Computed values

We ran PBEsol+DMFT on tetrataenite (NiFe) and found that its largest persistent d-electron local moment in the paramagnet is 2.094 μ_B and its max. instantaneous d moment is 2.509 μ_B.
When Cu_{Co} (site 3 of 3) in FeCo3B4 (space group No. 6) (doped with 16.7% copper) is calculated with PBEsol+DMFT, the largest persistent d-electron local moment in the paramagnet is 0.460 μ_B and the max. instantaneous d moment is 1.760 μ_B.
When V_{Rb}⁰ in Rb2NbBr4I2 (space group No. 139) (36-atom host supercell) is calculated with PBEsol+DMFT, the largest persistent d-electron local moment in the paramagnet is 0.750 μ_B and the max. instantaneous d moment is 1.658 μ_B.
When Y2MnSe3S (space group No. 166) is calculated with PBEsol+DMFT, the largest persistent d-electron local moment in the paramagnet is 4.770 μ_B and the max. instantaneous d moment is 4.794 μ_B.
When La2Co3NiSi4 (space group No. 115) is calculated with PBEsol+DMFT, the largest persistent d-electron local moment in the paramagnet is 0.480 μ_B and the max. instantaneous d moment is 1.449 μ_B.
We ran PBEsol+DMFT on the (101) surface of ThCr2Si2-type SmCo2Si2 (slab thickness = 3.6 Å) and found that its largest persistent d-electron local moment in the paramagnet is 0.155 μ_B, its max. instantaneous d moment is 1.383 μ_B and its quasiparticle mass renormalisation is 1.223.
We ran PBEsol+DMFT on Sb substituting for Al (12-fold site) in Fe5Al8 (space group I-43m) (1 in 16) and found that its largest persistent d-electron local moment in the paramagnet is 1.125 μ_B and its max. instantaneous d moment is 1.974 μ_B.
We ran PBEsol+DMFT on CrFe3Ir4 (space group No. 139) and found that its largest persistent d-electron local moment in the paramagnet is 1.229 μ_B, its max. instantaneous d moment is 2.173 μ_B and its quasiparticle mass renormalisation is 1.951.